First-principles data

a shorted capacitor of polar (Pca21) Hf0.5Zr0.5O2 (111) between Pt(111) electrodes, 6 cation planes thick, ordered alloy, fcc Pt strained to fit the film, abrupt single-domain model, polarization counted from cubic fluorite, with La in place of all the outermost cations and 1/2 O removed for each outermost cation at its top interface, polarized away from the top interface, at the interface that the polarization points toward
functional: r2SCAN+rVV10
remark: not checked against measurements
number of contacts per unit area between film O and electrode Pt atoms: 6.6 per nm²
shortest contact distance between film O and electrode Pt atoms: 2.05 angstrom
interatomic distance averaged over O(film)···Pt(electrode) contacts: 2.12 angstrom
number of contacts per unit area between film Hf and electrode Pt atoms: 13.3 per nm²
shortest contact distance between film Hf and electrode Pt atoms: 2.87 angstrom
interatomic distance averaged over Hf(film)···Pt(electrode) contacts: 3.29 angstrom